Simulation summary

amorphous HfF4, reaction Hf* + NH3(g) → Hf(NH3)* at a top Hf atom (originally bonded to 6 F), 1.39 nm² cell by HSE06-D3(BJ)//r2SCAN+rVV10 (remark: not checked against measurements; one site of one small amorphous model) => ligand uptake energy (negative = exothermic) -1.65 eV
boron nitride (F$\bar{4}$3m, cubic), interstitial aluminum atom, μ$_{i}$ = μ$_{i}$(pure element) for every species by rev-vdW-DF2 with HSE06 band edges (remark: a lower state may be missing; the guest may have taken a host atom's site; not checked against measurements) => formation energy with the Fermi level at midgap 12.05 eV, equilibrium charge state for a mid-gap Fermi level 1 e
Mg/Zr co-substituted AlN in the layered hexagonal phase, kept flat, with cation-site fractions of 12.5% and 12.5%, respectively, zero stress, one Al$_{36}$Mg$_{6}$Zr$_{6}$N$_{48}$ special quasirandom structure (SQS) by DFT (r2SCAN) (remark: not checked against measurements) => a-axis length 3.386 Å, unit-cell edge c 4.280 Å
ZnO (P63mc) at a doping level of 1.2×10²¹ cm⁻³ (2.78% substitution of Zn by Lu), periodic dopants in charge state q = 0, undoped lattice parameters from r2SCAN, w/o SOC by HSE06 on r2SCAN geometries (remark: this method missed its lab check) => c-axis optical effective mass of the undoped host at the same electron density in the rigid-band approximation 0.435 m_e, optical effective mass perpendicular to the c axis (undoped host, rigid bands, same electron concentration) 0.453 m_e
amorphous In-Ga-Zn-O (In:Ga:Zn = 5:1:3), O atom (bonded to 2 In, 1 Ga and 1 Zn; 3.47 Å from the defect) at an O vacancy holding one H (charge -1; as H on metal; the missing O was bonded to 2 In, 1 Ga and 1 Zn; nearest metals Ga at 2.0 Å, In at 2.2 Å, In at 2.2 Å, Zn at 2.3 Å and In at 3.4 Å) by LAK on r2SCAN geometries (remark: such values missed their lab check; a learned potential made the glass; it may ionize in a larger cell; metals trap two of the electrons, and in HSE06 such forms are almost never as stable as charge +1) => NQCC C_Q for ¹⁷O 3.23 MHz
clean (0001) facet of Ru, TiCl4 adsorbed on a full inhibitor layer of acetylacetone (enol) (bound by Hacac → C5H7O2* + ½ H2; 2.5 per nm²), less one molecule per cell,, 1.57 nm² periodic slab, gas held at 10 Pa by transition-state theory on rev-vdW-DF2//r2SCAN+rVV10 (remark: not checked against measurements; with estimated vibrations) => common logarithm of the fraction of sites occupied by the intact molecule at equilibrium at 250 °C, disregarding reactions -2.9
bare Ru(0001) versus amorphous SiO2 with 4.1 OH per nm², initial uptake of tricarbonyl(trimethylenemethane)ruthenium after the inhibitor 2,2,6,6-tetramethyl-3,5-heptanedione (enol) (100 Pa; a layer with a one-molecule gap in each cell wherever it stays), precursor at 10 Pa by transition-state theory on r2SCAN+rVV10 (no better than guessing on published processes) (remark: this method missed its lab check on sticking probabilities; first steps on ideal surfaces, not a film's selectivity; one patch of a glass that a learned potential made; the limits are for a further step that takes 1 s or no time; the reference surface relaxed to a lower form; the slab has a lower form; this approach missed its lab check on selectivity; uptake on Ru(0001) is rough; uptake on SiO2 may be too low) => lower limit of log10 of the uptake-rate ratio Ru(0001)/SiO$_{2}$ at 250 °C 8.4, lower limit of log10 of the uptake-rate ratio Ru(0001)/SiO$_{2}$ at 350 °C 7.9, upper estimate of log10 of the uptake rate on Ru(0001) relative to SiO$_{2}$ at 250 °C 10.4, upper estimate of log10 of the uptake rate on Ru(0001) relative to SiO$_{2}$ at 350 °C 11.7
gaseous AlMe2(OH2)⁻, in loosely held pieces, anion of: aquadimethylaluminium by ωB97M-V//ωB97X-D3(BJ) => multiplicity of the most stable spin state 1
lacunar spinel GaTa$_{4}$Se$_{8}$, r2SCAN-relaxed structure by hybrid DFT (HSE06) => ballistic conductance per unit area across the (001) plane 0.166 ×10¹⁵ S/m², ballistic conductance per unit area across the (110) plane 0.158 ×10¹⁵ S/m², ballistic conductance per unit area across the (111) plane 0.152 ×10¹⁵ S/m²
fcc-Ir(111)/rs-TiN(111)/fcc-Ir(111) with an N-terminated, 11-atomic-layer TiN film, lowest layer named first, shared in-plane supercell holding 16:13:16 surface cells, peak strain 0.5%, angle between close-packed rows across the lower interface 14°, across the upper 14°, metal on both sides oriented alike by DFT-PBEsol (remark: the same calculation in r2SCAN missed its lab check; an idealized interface; a lower structure may exist) => interface work of adhesion, TiN/top Ir 2.21 J/m²
m-hafnium dioxide, interstitial hydrogen atom paired with an interstitial hydrogen atom, spin-polarized, total moment 0 μB at charge state 0 and 1 μB at charge state -1 by DFT (r2SCAN) (remark: one charge is never the lowest (negative U); one charge would lose its carrier to a band; the host also self-traps holes; such energies were too low in their lab check) => vertical emission energy for radiative hole capture at charge state -1 3.24 eV
antipolar orthorhombic (Pbca) ZrO$_{2}$ doped with 6.25 cat.% Y, charge-compensated by oxygen vacancies on 1.56% of the O sites, ε$_{xx}$ = ε$_{yy}$ = +3% referred to the polar phase's (001) plane, this phase's own lowest-energy orientation, one SQS realization, Zr$_{30}$Y$_{2}$O$_{63}$ by r2SCAN+rVV10 (remark: not checked against measurements) => minimum pseudocubic lattice parameter 4.927 Å, intermediate pseudocubic lattice parameter 5.229 Å, longest cell edge in the pseudocubic setting 5.439 Å
ionizing electron–RuBr$_{2}$(CO) collision producing RuBr$_{2}$ + CO⁺ + 2e in the gas phase by CCSD(T)//ωB97X-D3(BJ) (remark: not checked against measurements) => thermochemical threshold at 0 K 15.31 eV
interstitial O in amorphous In-Ga-Zn oxide (In:Ga:Zn = 1:2:1), at a site where it rests at charge 0 as a peroxide ion, with O bonded to Ga at 1.87 Å, Zn at 2.22 Å, and O bonded to Zn at 1.96 Å, In at 2.15 Å by hybrid DFT (HSE06) (remark: a learned potential made the glass; not checked against measurements, and a related check on crystals missed; the RPA puts such levels lower in energy; one site in one model) => (0/2-) transition level below the conduction band 1.02 eV
gaseous BiO⁺, singlet, cation of: bismuth monoxide by ωB97X-D3(BJ) => Hirshfeld charge on Bi 1.26 e, Hirshfeld charge on O -0.26 e
substitutional chlorine impurity (Cl_O) in an amorphous oxide of In and Zn in the atomic ratio 1:3, on the site of a host O formerly bound to Zn (1.92 Å), Zn (1.96 Å), Zn (1.99 Å) and Zn (2.02 Å) by hybrid DFT (HSE06) (remark: a learned potential made the glass; not checked against measurements; one site in one model; includes a lasting rearrangement of the glass) => incorporation energy of ½Cl$_{2}$ into the O vacancy (initial charge 0, final charge +1, Fermi energy at the CBM, negative if exothermic) -2.68 eV, incorporation energy of ½Cl$_{2}$ into the O vacancy (initial charge +2, final charge +1, Fermi energy at the CBM, negative if exothermic) -1.96 eV